Simulation summary

- ZrS3 [P21/m], sheet, 1 layer: r2SCAN+D3(BJ)-ATM conduction band minimum below the vacuum level 4.79 eV
- MoW3SSe7 [Pm], As at the Se position (site 6 of 7), 1 of 14 replaced: hybrid DFT (HSE06) theoretical max. energy gap near E_F 1.087 eV, theoretical energy gap between occupied and unoccupied states 0.000 eV
- VO(001) [P4/nmm], 17.9 Å slab: WC (remark: doubtful: it includes the strain energy of another functional's geometry) surface energy σ 0.06 J m⁻²
- La6RuTe5 [C2/m]: DFT (PBEsol) atomic volume 31.8 A^3/atom
- CrLa3BeS7 [P63]: DFT (r2SCAN) (remark: not the ground state) unit-cell parameter a 10.14 Å, lattice parameter c 6.049 Å
- NbFeSr2O6 [Fm-3m], Zn at the Fe position, 1 of 4 replaced: DFT (r2SCAN) (remark: not the ground state) total spin moment m_s of the cell 14.03 μ_B, largest local magnetic moment (spin contribution) 3.869 μ_B
- NiSiP2 [P3m1]: DFT (r2SCAN) unit-cell parameter a 3.471 Å, lattice parameter c 6.395 Å
- NbRbO3 [R3m]: DFT (PBEsol) (remark: doubtful) harmonic mean of the directional hole effective masses 1.710 mₑ
- 4H-SnS2, Te at the Sn position, 1 of 18 replaced: rev-vdW-DF2 (remark: doubtful: it includes the strain energy of another functional's geometry) energy of substitution 1.43 eV
- Ag2SrSbAs(100) [P4/nmm], 11.5 Å slab: r2SCAN+SOC (remark: doubtful: it includes the strain energy of another functional's geometry) surface energy σ 0.63 J m⁻²
- Zn3AuMg4 [R-3m]: PET-MAD-S 1.6 (machine-learned potential) shear modulus (VRH average) 25.41 GPa, Hill-averaged Young's modulus 66.44 GPa, single-crystal elastic constant C11 114.1 GPa, single-crystal elastic constant C12 36.92 GPa, single-crystal elastic constant C13 20.77 GPa, single-crystal elastic constant C33 131.5 GPa
- Al3Ag4 [R3m]: DFT (r2SCAN) (remark: doubtful) electronic density of states near the Fermi level (within about 0.2 eV) 0.301 states/eV per atom